Crystal & Space group & Functional & Shear modulus (Hill average) [GPa] & Young's modulus (Hill average) [GPa] & Elastic constant C11 [GPa] & Elastic constant C12 [GPa] & Elastic constant C13 [GPa] & Elastic constant C33 [GPa] \\
\hline
tetragonal ZnLi2Sc3 & P4/mmm & MACE-MPA-0 (machine-learned potential) & 22.84 & 57.45 & 59.24 & 33.61 & 29.83 & 52.31 \\
ScZn2Si & P4/mmm & PET-OMat-S (machine-learned potential) & 50.12 & 125.3 & 145.0 & 76.08 & 47.79 & 127.4 \\